First-principles data

formula & symmetry & case & method & remark & result \\
\hline
trigonal TiSn$_2$S$_3$Se$_3$ & P3m1 & -2.4% (0001) biaxial strain & r2SCAN meta-GGA & - & density of states within about 0.2 eV of the Fermi level 0.077 states/eV per atom \\
monoclinic SnSi$_3$ & Cm & - & DFT (PBEsol) & - & volume 23 Å³ per atom \\
RbCu2CoO3 & Pnma & - & PBE+U & - & net moment 0.6 μB per atom \\
trigonal Pt4SSeTe6 & P3m1, trigonal & - & rev-vdW-DF2 & doubtful & density of states within about 0.4 eV of the Fermi level 0.497 states/eV per atom \\